First-principles data

## amorphous SiO2 with 4.1 OH/nm², band of the symmetric N-C stretch of CH3 bonded to N (mixed with the rock of CH3 bonded to N; one mode per cell) at the reacting site before the step O-H* + O-SiMe2(NMe2)* → (O)2SiMe2* + HNMe2 (earlier: SiMe2(NMe2)2 binds at O-H and loses NMe2 as HNMe2), simulation cell of 1.5 nm²
rev-vdW-DF2 results
remark: not checked against measurements; one small patch, and a learned potential made the glass
integrated IR absorption intensity per cell, polarised along the surface normal: 0.0 km/mol

## gas-phase reaction GaMe2(nBu) → GaHMe2 + C4H8, C4H8: 1-butene
ωB97M(2)//PBE0-D3(BJ) results
remark: not checked against measurements
reaction enthalpy at 298 K: 107.2 kJ mol⁻¹

## SiI4⁺(g) dissociating from its rearranged geometry to SiI3(g) and I⁺(g)
ωB97M-V//ωB97X-D3(BJ) results
remark: not checked against measurements
energy of dissociation at 0 K: 3.94 eV

## NO on Ru/Si-terminated RuSi(110) (CsCl prototype)
rev-vdW-DF2 results
change in zero-point energy upon adsorption: 0.08 eV
net QTAIM charge on the adsorbate: -0.27 e
work function shift on adsorption at 1 adsorbate per 0.97 nm²: -0.08 eV
top harmonic vibrational frequency of the adsorbed species: 1799 cm-1

## amorphous InGaZnO4 (a-InGaZnO4), O atom (bonded to 1 Ga and 3 Zn; 2.87 Å from the defect) at an O vacancy holding two H (charge 0; as two H on metals; the missing O was bonded to 1 In, 1 Ga and 1 Zn; nearest metals Ga at 1.8 Å, Zn at 2.2 Å, In at 2.3 Å, Zn at 2.8 Å and Ga at 3.6 Å)
r²SCAN results
remark: such values missed their lab check; a learned potential made the glass; includes a lasting rearrangement of the glass
¹⁷O quadrupolar coupling constant C_Q: -2.50 MHz
asymmetry ηQ of the quadrupole coupling tensor: 0.55

## clean TiN(100), reaction RuO4 → RuO3* + O* at a full inhibitor layer of ethanethiol (bound by EtSH → C2H5S* + ½ H2; 5.0 per nm²), supercell area of 1.78 nm²
r2SCAN+rVV10 results
remark: not checked against measurements; other bonds change too; the inhibitors move aside, over an unknown barrier
reaction energy to the adsorbed products, relative to the separated reactants: -5.26 eV

## a-InZnO (In:Zn = 1:3), Zn atom (neighbours O at 1.93, 1.96, 2.16 and 2.30 Å; H at 1.63 Å; nearest metal Zn at 2.55 Å; 1.63 Å from the defect) at interstitial H (charge -1; as H on metal; nearest metals Zn at 1.6 Å, Zn at 1.8 Å, Zn at 1.8 Å, Zn at 2.5 Å and Zn at 3.3 Å)
r²SCAN results
remark: not checked against measurements; a learned potential made the glass; usually not the lowest form at this charge; without the cell's charged background, about 0.2 eV higher per unit of positive charge; with the core hole its sign may differ
initial-state Zn 1s binding energy relative to the average for zinc in the defect-free film: 0.43 eV
initial-state ΔBE(Zn 1s) vs. the same atom without the defect: 0.15 eV

## reaction Rh(C2H4)2(Cp)* + O* → Rh(cyclo[CCHCHCHCH])(C2H4)2* + OH* on Rh(111) precovered with 10.2 O per nm², A = 1.57 nm²
harmonic transition-state theory on r2SCAN+rVV10//rev-vdW-DF2 results
remark: the same calculation in rev-vdW-DF2 missed its lab check on clean surfaces' barriers; includes a transfer of charge that depends on the cell, and is probably overstated; the slab's lower magnetic state isn't used; may be too fast, as any rise to the separated fragments isn't counted
log10 k_fwd (s⁻¹ per site, unit coverages) at 200 °C: 2.3
log10 k_fwd (s⁻¹ per site, unit coverages) at 300 °C: 4.1
log10 k_fwd (s⁻¹ per site, unit coverages) at 400 °C: 5.4

## reaction Ir(C2H4)2(acac)* + O* → Ir(CH3C(O)CC(CH3)O)(C2H4)2* + OH* on Ir(111), acac: acetylacetonate
harmonic transition-state theory on r2SCAN+rVV10//rev-vdW-DF2 results
remark: the same calculation in rev-vdW-DF2 missed its lab check on barriers; the barrier may be too low, as DFT didn't follow the whole path
log10 k_fwd (s⁻¹ per site, unit coverages) at 200 °C: -1.5
log10 k_fwd (s⁻¹ per site, unit coverages) at 300 °C: 1.2
log10 k_fwd (s⁻¹ per site, unit coverages) at 400 °C: 3.0
300 °C reverse rate constant per site at unit coverages, log10(k/s⁻¹): -1.7

## one Cr atom on free-standing graphene with a divacancy rebuilt as three pentagons and three heptagons, where it lands, in a periodic sheet of 70 atoms
r2SCAN+rVV10 results
electron work function at the surface on the atom's side: 3.97 eV

## aqueous [MoO2(OH)(H2O)3]⁺, octahedral, singlet
ωB97M-V/SMD//B3LYP-D4 with 12 explicit outer waters results
mean total intrinsic atomic orbital (IAO) charge of the outer-shell waters: 0.53 e

## β-Si3N4(0001) bearing 6.0 NH2 groups and 6.0 NH groups per nm², reaction N-H* + SiMe2(NMe2)2 → N-SiMe(NMe2)2* + CH4 (first ligand exchange), surface supercell of 1.50 nm²
ωB97M-V//r2SCAN+rVV10 results
remark: r2SCAN+rVV10 missed its lab check on barriers
activation energy from the adsorbed state: 2.71 eV
ETS − E(separated reactants): 2.06 eV
energy barrier of the reverse surface reaction, from adsorbed products: 3.46 eV
effective energy barrier including the desorption step (largest climb from any state to any later state): 2.71 eV